{"formula": "AlBHfPbSe6", "sg": "#146", "xc": "GGA-PBEsol", "remark": "doubtful: the cell and its end members may not have kept one structure", "energy of mixing ΔE_mix (reference states: PbB2HfSe6 and PbAl2HfSe6, both in space group R-3) [meV atom⁻¹]": 46.63}